| compound | space group | system | theory | result |
|---|---|---|---|---|
| CoRu$_3$Si$_4$ | Pm | - | DFT-PBE | net magnetic moment μ 0.06 μB per atom |
| CoNiGeSi | Pm | - | RPBE | volume per atom 13.1 A^3/atom |
| Zr$_4$PtZn | C2/m | (001) plane strained biaxially by +2%, remaining dimensions unchanged | DFT-PBEsol | calculated energy gap 0.00 eV |
| σ-Ta$_2$Al | - | uniaxially strained by -0.5% along [110] | MACE-MPA-0 (machine-learned potential) | volume per atom 17.1 A^3/atom |
| Y$_4$P$_2$O$_3$ | P$\bar{6}$m2 | - | DFT (LDA) | ΔH$_f$ -2.66 eV atom⁻¹ |
| SnHgZnTe$_3$ | P3m1 | - | DFT-PBE | electron band mass 0.17 m0 |
| TaGe | F-43m | - | LAK | volume per atom 25.8 A^3/atom |
| ordered In$_{0.5}$Ga$_{0.5}$Sb | Cm | 56% unlike-species pairs, Cm ordering | PET-OMat-S (machine-learned potential) | ΔE relative to the Cm ordered structure (39% unlike pairs) -1.791 meV per atom |